Crystal & Symmetry & System & Method & Result \\
\hline
Pt7Au2 & P-31m & (10-10) surface, 8.4 Å film & DFT (PBEsol) & near-Fermi-level density of states (DOS, window half-width ≈ 0.2 eV) 1.590 states/eV per atom \\
Sc$_4$IrPt$_2$Zn & R-3m, no. 166 & Sc-site La (LaSc) (8-fold site), substitution level 1/16 & optPBE-vdW & substitutional energy 1.1 eV \\
(100)-oriented BaZn$_2$AlGe surface & I4mm, no. 107 & 8.9-Å-thick slab & DFT (PBEsol) & theoretical bandgap 0.0 eV \\
ScAgTe$_2$ & P2/m, no. 10 & neutral vacant Sc site (VSc) (site 1 of 2), 32-site supercell, all Δμ = 0 relative to the elemental phases & PET-OMat-S (machine-learned potential) & defect formation enthalpy ΔH$_f$ 3.6 eV \\